DFT results

Li2Pb2S3(01-12) surface [#166] / r2SCAN+rVV10 / surface energy: 0.49 J/m²
CaO24Pb23(102) surface [#38] / r2SCAN+rVV10 / surface energy: 0.40 J/m²